First-principles data

1. Se7TeV2Zr2 (Pm, #6): vdW-DF2 (remark: doubtful: it includes the strain energy of another functional's geometry) ΔHf -0.86 eV/atom
2. B2CoGaO6 (R-3, #148), AFM, alternating (0001) planes: HSE06 magnetization M 0.00 μB/atom
3. S3Sn (P4/nmm, #129): PBEsol (remark: doubtful) mean density of states in a window of roughly ±0.2 eV centred on EF 0.248 states/eV per atom
4. AsGePSnZn (P1, #1), ε_biax = -1% in the (001) plane: LDA mean density of states in a window of roughly ±0.2 eV centred on EF 0.039 states/eV per atom, strain energy per atom 1.907 meV atom⁻¹, ⟨σ∥⟩ (tension positive) -1.471 GPa